crystal & system & functional & remark & result \\
\hline
Pd migration along the Ti-terminated Ir(111)/TiN(111) coincidence interface & matched at 16:13 surface cells, rotated by 13.9°, TiN strained by 0.8% and 0.8% & RPBE & the same calculation in r2SCAN missed its lab check; an idealized interface; metastable, as the host can rebuild around the defect & segregation energy from the Ir lattice interior, most stable bulk site as reference (negative = stable segregation) -0.25 eV \\
S diffusion along the coherent interface of Ir(111) with Ru(0001) & matched at 1:1 surface cells, rotated by 0°, Ru strained by 0.5% and 0.5% & GGA-PBEsol & the same calculation in r2SCAN missed its lab check; an idealized interface & segregation energy from the Ir lattice interior, most stable bulk site as reference (negative = stable segregation) -0.25 eV \\
Cl diffusion along the coincidence interface of Ir(111) with N-terminated wurtzite AlN(000-1) & matched at 4:3 surface cells, rotated by 30°, AlN strained by 1% and 1% & GGA-PBEsol & the same calculation in r2SCAN missed its lab check; an idealized interface & segregation energy from the Ir lattice interior, most stable bulk site as reference (negative = stable segregation) -2.90 eV \\
tungsten at the symmetric [-111] tilt boundary Σ7 (321) of fcc iridium & 1.21 solute atoms per nm² & r²SCAN & this method missed its lab check; the solute's site lies off the boundary plane & segregation energy at the most favorable segregation site, referenced to the lowest-energy bulk Ir site (negative means segregation is favorable) -0.01 eV \\
diffusion of N along the Ir(111)–TaN(0001) coincidence boundary, with Ta-terminated WC-type TaN & matched at 16:13 surface cells, rotated by 13.9°, TaN strained by 2.7% and 2.7% & RPBE & the same calculation in r2SCAN missed its lab check; an idealized interface & segregation energy from the Ir lattice interior, most stable bulk site as reference (negative = stable segregation) -2.84 eV \\